Simulation summary

Within PET-OMat-S (machine-learned potential), YInCu2Te4 [P2/m] is found to have a bulk modulus of 37 GPa.

Within r2SCAN-L, Zn2MgPd9 [P-3m1, no. 164] is found to have a volume of 15.1 Å³ per atom.

AuCa2P [Fm-3m, no. 225] was studied in DFT-HSE06, where its calculated band gap equals 0.65 eV.

Zr2SiP3 [P-4m2, no. 115] was studied in DFT-r2SCAN, where its formation energy equals -1.00 eV per atom.